DFT results

1. •Ga≡N3 defect near the interface of SiO2 on polar-face Al0.25Ga0.75N, 0.6 Å into the Al0.25Ga0.75N from interface 1, the metal face, (0001), of Al0.25Ga0.75N against SiO2, total charge 0, reaction: Ga• + HF → Ga-F + H: HISS (remark: one path at one site in one model; the released atom ends up bonded, not free; an end point may not be fully relaxed; not checked against measurements) energy of the separated products relative to the separated reactants -0.38 eV
2. Si dangling bond back-bonded to two N and one O near the Si2N2O/Si(001) interface, 3.5 Å into the amorphous Si2N2O from interface 1, total charge 0, reaction: Si• + HCl → Si-Cl + H: DFT-HSE06 (remark: one path at one site in one model; an end point may not be fully relaxed; not checked against measurements) energy of the separated products relative to the separated reactants 1.01 eV
3. a Ge dangling bond (backed by three O) near the interface of GeO2 on Ge(001), 3.7 Å into the amorphous GeO2 from interface 2, total charge 0, reaction: Ge• + HCl → Ge-Cl + H: r2SCAN+rVV10 (remark: one path at one site in one model; the released atom ends up bonded, not free; an end point may not be fully relaxed; not checked against measurements) energy of the separated products relative to the separated reactants 0.89 eV
4. Ga DB (As_2O back-bonded) near Al2O3/GaAs(001) with Ga termination, 0.8 Å into the GaAs from interface 1, the upper cation-terminated (001) face of GaAs against Al2O3, total charge 0, reaction: Ga-H + HF → Ga-F + H2: HISS (remark: one path at one site in one model; not checked against measurements) energy of the separated products relative to the separated reactants -1.27 eV